Crystal, Space group, Theory, Result, lab value
molybdenum monocarbide, "I41md, tetragonal", "r2SCAN, quasi-harmonic to first order", "r²SCAN orientation-averaged coefficient of linear thermal expansion at room temperature 4.0 ppm/°C; average linear thermal expansion coefficient from 300 to 1000 K calculated with r2SCAN 5.1 ppm/°C; Grüneisen γ (300 K, r²SCAN) 1.51; thermal pressure coefficient αK_T at room temperature calculated with r²SCAN 4.27 MPa/K", MoC (hexagonal): linear thermal expansion coefficient = 5.76 10⁻⁶/K
Ruddlesden-Popper Ba2ZrO4, "I4/mmm, tetragonal", "r2SCAN, quasi-harmonic to first order", "r²SCAN orientation-averaged coefficient of linear thermal expansion at room temperature 9.9 ppm/°C; average linear thermal expansion coefficient from 300 to 1000 K calculated with r2SCAN 10.8 ppm/°C; Grüneisen γ (300 K, r²SCAN) 1.62; thermal pressure coefficient αK_T at room temperature calculated with r²SCAN 3.40 MPa/K; linear thermal expansion coefficient along the a axis at room temperature (r2SCAN) 9.0 ppm/°C; axial thermal expansivity along b at room temperature from r²SCAN 9.0 ppm/°C", -
La3Th3PaO13, "R3, rhombohedral", "r2SCAN, quasi-harmonic to first order", "r²SCAN orientation-averaged coefficient of linear thermal expansion at room temperature 8.6 ppm/°C; average linear thermal expansion coefficient from 300 to 1000 K calculated with r2SCAN 9.5 ppm/°C; Grüneisen γ (300 K, r²SCAN) 1.88; thermal pressure coefficient αK_T at room temperature calculated with r²SCAN 4.16 MPa/K", -
behierite (tantalum orthoborate), -, "r2SCAN, quasi-harmonic to first order", "r²SCAN orientation-averaged coefficient of linear thermal expansion at room temperature 3.1 ppm/°C; average linear thermal expansion coefficient from 300 to 1000 K calculated with r2SCAN 4.6 ppm/°C; Grüneisen γ (300 K, r²SCAN) 0.95; thermal pressure coefficient αK_T at room temperature calculated with r²SCAN 2.63 MPa/K", -
Sc7HfO4N4, "P4/mmm, tetragonal", "r2SCAN, quasi-harmonic to first order", "r²SCAN orientation-averaged coefficient of linear thermal expansion at room temperature 7.9 ppm/°C; average linear thermal expansion coefficient from 300 to 1000 K calculated with r2SCAN 9.4 ppm/°C; Grüneisen γ (300 K, r²SCAN) 1.66; thermal pressure coefficient αK_T at room temperature calculated with r²SCAN 4.89 MPa/K", -
Pa2GeS, "P4/mmm, tetragonal", "r2SCAN, quasi-harmonic to first order", "r²SCAN orientation-averaged coefficient of linear thermal expansion at room temperature 6.9 ppm/°C; average linear thermal expansion coefficient from 300 to 1000 K calculated with r2SCAN 7.7 ppm/°C; Grüneisen γ (300 K, r²SCAN) 1.43; thermal pressure coefficient αK_T at room temperature calculated with r²SCAN 2.50 MPa/K", -
Ta3BC2, Cmcm, "r2SCAN, quasi-harmonic to first order", "r²SCAN orientation-averaged coefficient of linear thermal expansion at room temperature 5.0 ppm/°C; average linear thermal expansion coefficient from 300 to 1000 K calculated with r2SCAN 6.0 ppm/°C; Grüneisen γ (300 K, r²SCAN) 1.70; thermal pressure coefficient αK_T at room temperature calculated with r²SCAN 4.61 MPa/K", -
Al2SiO5, "Pmmn, orthorhombic", "r2SCAN, quasi-harmonic to first order", "r²SCAN orientation-averaged coefficient of linear thermal expansion at room temperature 5.0 ppm/°C; average linear thermal expansion coefficient from 300 to 1000 K calculated with r2SCAN 6.9 ppm/°C; Grüneisen γ (300 K, r²SCAN) 0.91; thermal pressure coefficient αK_T at room temperature calculated with r²SCAN 2.47 MPa/K; linear thermal expansion coefficient along the a axis at room temperature (r2SCAN) 4.5 ppm/°C; axial thermal expansivity along b at room temperature from r²SCAN 4.9 ppm/°C", "Al2SiO5 (andalusite, Pnnm): Grüneisen parameter = 1.283 (298 K); Al2SiO5 (sillimanite, Pnma): linear thermal expansion coefficient = 6.59 10⁻⁶/K, linear thermal expansion coefficient = 4.6 10⁻⁶/K (298 to 873 K)"
TlBiO4, P21/c, "r2SCAN, quasi-harmonic to first order", "r²SCAN orientation-averaged coefficient of linear thermal expansion at room temperature 4.3 ppm/°C; average linear thermal expansion coefficient from 300 to 1000 K calculated with r2SCAN 5.4 ppm/°C; Grüneisen γ (300 K, r²SCAN) 0.60; thermal pressure coefficient αK_T at room temperature calculated with r²SCAN 1.42 MPa/K", -
Th3Ga2S2, R-3m, "r2SCAN, quasi-harmonic to first order", "r²SCAN orientation-averaged coefficient of linear thermal expansion at room temperature 9.7 ppm/°C; average linear thermal expansion coefficient from 300 to 1000 K calculated with r2SCAN 10.2 ppm/°C; Grüneisen γ (300 K, r²SCAN) 1.83; thermal pressure coefficient αK_T at room temperature calculated with r²SCAN 3.14 MPa/K", -
rock-salt NaCl, Fm-3m, "r2SCAN+rVV10, quasi-harmonic to first order", "r²SCAN orientation-averaged coefficient of linear thermal expansion at room temperature 33.9 ppm/°C; Grüneisen γ (300 K, r²SCAN) 1.58; thermal pressure coefficient αK_T at room temperature calculated with r²SCAN 2.85 MPa/K", "linear thermal expansion coefficient = 40 10⁻⁶/K (300 K), Grüneisen parameter = 1.63 (298 K, from measured expansion, compressibility, heat capacity)"
RaAc2O4, "Fd-3m, cubic", "r2SCAN, quasi-harmonic to first order", "r²SCAN orientation-averaged coefficient of linear thermal expansion at room temperature 6.5 ppm/°C; average linear thermal expansion coefficient from 300 to 1000 K calculated with r2SCAN 7.2 ppm/°C; Grüneisen γ (300 K, r²SCAN) 0.98; thermal pressure coefficient αK_T at room temperature calculated with r²SCAN 1.58 MPa/K", -
Sc16RuGa6Al9, Fm-3m, "r2SCAN, quasi-harmonic to first order", "r²SCAN orientation-averaged coefficient of linear thermal expansion at room temperature 13.3 ppm/°C; average linear thermal expansion coefficient from 300 to 1000 K calculated with r2SCAN 14.3 ppm/°C; Grüneisen γ (300 K, r²SCAN) 1.61; thermal pressure coefficient αK_T at room temperature calculated with r²SCAN 3.29 MPa/K", -
LaThCo4B4, P4/mmm, "r2SCAN, quasi-harmonic to first order", "r²SCAN orientation-averaged coefficient of linear thermal expansion at room temperature 7.0 ppm/°C; average linear thermal expansion coefficient from 300 to 1000 K calculated with r2SCAN 8.1 ppm/°C; Grüneisen γ (300 K, r²SCAN) 1.26; thermal pressure coefficient αK_T at room temperature calculated with r²SCAN 3.20 MPa/K", -
Mg2NbN3, "Cc, monoclinic", "r2SCAN, quasi-harmonic to first order", "r²SCAN orientation-averaged coefficient of linear thermal expansion at room temperature 8.6 ppm/°C; average linear thermal expansion coefficient from 300 to 1000 K calculated with r2SCAN 10.2 ppm/°C; Grüneisen γ (300 K, r²SCAN) 1.39; thermal pressure coefficient αK_T at room temperature calculated with r²SCAN 3.99 MPa/K", -